| Crystal | Symmetry | Theory | Result |
|---|---|---|---|
| Rb3TeO4F | P-43m | r2SCAN meta-GGA | r2SCAN gap without the coupling 3.72 eV |
| MnFe5Ni6 | Cmmm, orthorhombic | r2SCAN meta-GGA | electrons per atom (filled shells, Mn 3d) 5.7; band centre from the Fermi level (filled shells, Mn 3d) -2.51 eV; electrons per atom (filled shells, Fe 3d) 6.7; band centre from the Fermi level (filled shells, Fe 3d) -3.05 eV; electrons per atom (filled shells, Ni 3d) 8.8; band centre from the Fermi level (filled shells, Ni 3d) -2.35 eV |